Computed values

We ran r²SCAN+rVV10 with HSE06 band edges on the InGaAs₂(100) [zincblende (110)]/c-BN(110) heterojunction and found that its ΔEv (film relative to the substrate) is 3.11 eV and its ΔEc (film relative to the substrate) is -2.13 eV.

When R-3m PtCoO2(11-20) on Fm-3m TiN(100), fit 2 is calculated with r²SCAN+rVV10, the work of separation is 2.22 J/m^2, the shortest interatomic distance across the interface is 2.01 Å and the ΔΦ (film relative to the substrate) is 2.07 eV.

When P213 FeSi(110) on I-42d AgGaTe2(110) is calculated with r²SCAN+rVV10 with HSE06 band edges, the ΔEv (film relative to the substrate) is 0.0767 eV and the ΔEc (film relative to the substrate) is 0.474 eV.

We ran r²SCAN+rVV10 on the CuBSe₂(101)/SrTiO₃(100) interface and found that its work of separation is 0.671 J/m^2, its shortest interatomic distance across the interface is 1.92 Å and its interfacial dipole is 0.521 eV.

When the Pd(110)/B₆As(01-12) interface is calculated with r²SCAN+rVV10, the shortest interatomic distance across the interface is 2.03 Å and the interfacial dipole is -0.0805 eV.

When the 2D heterostructure LaOI/GeI₂ is calculated with r²SCAN+rVV10 with HSE06 band edges, the ΔEc (top layer relative to the bottom layer) is 1.10 eV.

We ran r2SCAN on Hg₂Ca₃ in P4/mbm and found that its modulus of elasticity in shear is 11 GPa and its modulus of elasticity is 30 GPa.

When P21/c LaTaO4(100) on P42/mnm ZnF2(100) is calculated with r²SCAN+rVV10 with HSE06 band edges, the ΔEv (film relative to the substrate) is 1.68 eV and the ΔEc (film relative to the substrate) is 0.521 eV.